Simulation summary

La2Rh4In3 [#64] / r2SCAN / volume: 20.6 Å³ per atom
K2NaAs [#194], gap: G0W0, wavelength: 589, thickness: 500 / r2SCAN with spin-orbit coupling, by independent particles and with the shift to G0W0's gap, where absorption reaches 1 per μm / photon energy at which absorption reaches 1 per μm with spin-orbit coupling: 1.25 eV
Ca2Ni4In3 [#64] / r2SCAN / formation energy: -0.24 eV per atom
MgCu2 [#194], (0001) surface plane / r2SCAN / surface energy: 1.43 J/m²
La4PtSe3 [#65] / Boltzmann equation in r2SCAN+rVV10 / share of the lattice thermal conductivity that is tunnelling between modes at 300 K by the Boltzmann equation in r2SCAN: 1.52 % / mean width of the phonons, as a share of their frequency, at 300 K by the Boltzmann equation in r2SCAN: 0.69 %
Sc5Sb3Te2 [#71] / r2SCAN+rVV10 / formation energy: -1.23 eV per atom
Ba2GeAs2 [#14] / G₀W₀@r2SCAN (with r2SCAN's spin-orbit coupling added) / calculated excess of the least direct gap over the band gap by G0W0 with spin-orbit coupling: 0.24 eV
Cd2GeSiAs4 [I-4], (100) surface / r2SCAN+rVV10 / surface energy: 0.88 J/m²